Calculated properties

| crystal | space group | method | result |
|---|---|---|---|
| rhombohedral CoSi | No. 166 | vdW-DF-cx | density of states N(E) averaged over approximately E$_{F}$ ± 0.2 eV 0.755 states/eV per atom; average v$_{F}$ 3.479 10⁵ m/s |
| tetragonal CaRhGa | No. 129 | DFT-LDA | density of states N(E) averaged over approximately E$_{F}$ ± 0.2 eV 0.327 states/eV per atom |
| Ga2BiAs | R3m | HSE06 hybrid DFT | density of states N(E) averaged over approximately E$_{F}$ ± 0.2 eV 0.035 states/eV per atom |
| orthorhombic Sc$_{2}$AgGa$_{3}$ | No. 25 | DFT-LDA | density of states N(E) averaged over approximately E$_{F}$ ± 0.2 eV 0.582 states/eV per atom |